Simulation summary

CsVB2O6 (Cc)
functional: r2SCAN, of the electrons alone, at long wavelengths
refractive index: 1.799
birefringence Δn: 0.313